DFT results

Formula & Symmetry & System & Method & Remark & Result \\
\hline
α-cristobalite SiO$_{2}$(101) surface with 4.9 single silanol groups per nm² & - & band of the torsion of OH bonded to Mo (one mode per cell) at the reacting site after the step O-MoCl4* + H2O + H2O → O-MoCl3(OH)* + HCl + H2O (earlier: MoCl5 binds at O-H and loses Cl as HCl), A$_{cell}$ = 1.6 nm² & r2SCAN+rVV10 & such values missed their lab check in r2SCAN+rVV10; the product may have lower forms & harmonic vibrational frequency 541 cm^-1; harmonic frequency of the deuterated isotopologue (D replacing H) 400 cm^-1 \\
diamond cubic Si & Fd-3m & vacancy of Si next to interstitial F, charge +1, Cs symmetry, local vibrational mode: the only one, mainly a stretch of Si-F & RPBE at r2SCAN's lattice & the structure may be metastable in r2SCAN & harmonic frequency calculated in the 64-atom host supercell with one k-point 643 cm^-1 \\